Simulation summary

The etch step (*Ge)3GeBr + HCl(g) → (*Ge)2GeBrCl + *GeH (HCl breaking the Ge-Ge back bond) on Ge(111), with one H on each top Ge atom (1.25 nm² cell) was studied in transition-state theory on HSE06-D3(BJ)//r2SCAN+rVV10 with a ωB97M-V cluster correction (remark: r2SCAN+rVV10 missed its lab check on barriers), where its log10 of the rate of crossing the barrier in s⁻¹ (from the gas at 1 Torr, per free site, 25 °C) equals -31.9, its log10 of the rate of crossing the barrier in s⁻¹ (from the gas at 1 Torr, per free site, 250 °C) equals -17.0, its log10 of the rate of crossing the barrier in s⁻¹ (from the gas at 1 Torr, per free site, 600 °C) equals -8.9, its log10 of the rate constant of crossing the barrier in s⁻¹ (from the adsorbed state, 25 °C) equals -25.9 and its log10 of the rate constant of crossing the barrier in s⁻¹ (from the adsorbed state, 250 °C) equals -9.7.
The reaction O-Co(iPr-amd)* + NH3 → O-Co(NH2)* + HiPr-amd (co-reactant's ligand exchange; following O-H* + Co(iPr-amd)2 → O-Co(iPr-amd)* + HiPr-amd; the grafted Co is bonded to one O and one OH of the surface; iPr-amd = N,N'-diisopropylacetamidinato) on α-cristobalite SiO₂(101) with 4.9 Q3 silanols (single Si-OH) per nm² (1.63 nm² surface cell) was studied in transition-state theory on rev-vdW-DF2//r2SCAN+rVV10 (remark: r2SCAN+rVV10 missed its lab check on barriers; a barrierless path may exist; the products lie above the transition state; the reference surface isn't in its lowest form; the reference surface relaxed to a lower form), where its log10 of the rate of crossing the barrier in s⁻¹ (from the gas at 1 Torr, per free site, 200 °C) equals 5.0, its log10 of the rate of crossing the barrier in s⁻¹ (from the gas at 1 Torr, per free site, 300 °C) equals 4.5, its log10 of the rate of crossing the barrier in s⁻¹ (from the gas at 1 Torr, per free site, 400 °C) equals 4.2, its log10 of the rate constant of crossing the barrier in s⁻¹ (from the adsorbed state, 100 °C) equals 4.8, its log10 of the rate constant of crossing the barrier in s⁻¹ (from the adsorbed state, 200 °C) equals 6.4 and its log10 of the rate constant of crossing the barrier in s⁻¹ (from the adsorbed state, 300 °C) equals 7.5.